First-principles data

* CoAgZn2 [P4/mmm], +1% biaxial strain in the (001) plane, other dimensions held: PW91 Fermi-surface average of vF 4.751 10⁵ m/s
* Sr₂Cu₃InO₇ [Pmmm, no. 47], +2% uniaxial strain along [001]: PBEsol average DOS within approximately ±0.4 eV of the Fermi level 0.280 states/eV per atom
* SrTiZn₆Ge₃ [P6̄, no. 174]: PET-MAD-S 1.6 (machine-learned potential) lowest zone-center optical phonon frequency (negative if imaginary) 46.31 cm⁻¹
* LiAuAsCl [Pmmn, no. 59]: PBE+D3 (remark: doubtful: the k-mesh, or the interpolation on it, may be too coarse) average DOS within approximately ±0.2 eV of the Fermi level 0.163 states/eV per atom
* Ta₃Ti₃C₄ [P3m1, no. 156]: MACE-MPA-0 (machine-learned potential) average volume per atom 13 Å3/atom
* ordered In₀.₇₅Ga₀.₂₅P [P4̄3m, no. 215]: MACE-MPA-0+D3(BJ) (machine-learned potential) (remark: without LO-TO splitting) top zone-centre optical mode 329 cm⁻¹
* TiSnSi₈C₁₀ [R3m, no. 160]: PBEsol average volume per atom 11 Å3/atom
* Ba₂TiSnO₆ [P4/mmm, no. 123]: MACE-MPA-0+D3(BJ) (machine-learned potential) formation energy from the elements -2.9 eV/atom
* GaIn₂As₂Sb [P3m1, no. 156]: LDA average volume per atom 28 Å3/atom
* ordered Mo₀.₇₅W₀.₂₅S₂ [Pmm2, no. 25], -1.6% biaxial strain in the (010) plane: GFN1-xTB (tight binding) (remark: doubtful: it relaxed to a cell whose proportions differ from the given one's by over 8%) electron band mass 0.93 mₑ
* ordered Si₀.₅Ge₀.₅ [Amm2, no. 38]: PBE unit cell dimension a 3.972 Å, cell parameter along the b axis 7.934 Å, c lattice constant 11.22 Å, mass density 3.785 g/cc, mean distance to the closest neighbouring atom 2.405 Å, minimum distance from Si to its nearest neighbors 2.376 Å
* NbWTe₄, two-dimensional structure, +2% uniaxial strain along a shortest lattice vector: LDA lateral strain ε_lat (in-plane) -0.494 %